[r²SCAN] Sc3PbS (Cmcm): net magnetization = 0.00 μB per atom
[r²SCAN] LaYAl4 (F-43m): net magnetization = 0.00 μB per atom
[r²SCAN+rVV10] Cd4ZnTe5 (I-4): net magnetization = 0.00 μB per atom
[r²SCAN+U] CaV3O6 (P42/nmc): net magnetization = 0.50 μB per atom
[r²SCAN+rVV10] Au2InGa2 (P-3m1): net magnetization = 0.00 μB per atom
[r²SCAN] AgInAl4Te8 (C2): net magnetization = 0.00 μB per atom
[r²SCAN] Sc3MgAg4 (P4/mmm): net magnetization = 0.00 μB per atom
[r²SCAN] Ca2Cu7 (R-3m): net magnetization = 0.00 μB per atom
[r²SCAN] PbGeTeO6 (P312): net magnetization = 0.00 μB per atom
[HSE06] Na2LaYF8 (I-4): net magnetization = 0.00 μB per atom
[r²SCAN+rVV10] K4SnSe4 (Pnma): net magnetization = 0.00 μB per atom
[r²SCAN] Ba2YbNbO6 (Fm-3m) (remark: the magnetic order is undecided): net magnetization = 0.10 μB per atom